- PtSnBr6 in R3: r2SCAN+rVV10 ΔHf -0.52 eV per atom
- perovskite strontium hafnium sulfide in Pnma: DFT (r2SCAN) calculated density 5.17 g/cm³, signed distance to the hull of all other phases (positive above) 7 meV/atom, cohesive energy of the solid 5.49 eV per atom
- Cu2Sb-type MnZnSb: r2SCAN+rVV10 maximum magnetic moment on an individual atom 3.59 Bohr magnetons, saturation magnetization 0.75 T, abs((N_↑ − N_↓)/(N_↑ + N_↓)) at EF 39 %, E(lowest non-FM order) − E(FM) 2 meV per magnetic atom
- MnPdSi in Pnma: DFT (r2SCAN) maximum magnetic moment on an individual atom 3.54 Bohr magnetons, saturation magnetization 0.90 T, abs((N_↑ − N_↓)/(N_↑ + N_↓)) at EF 7 %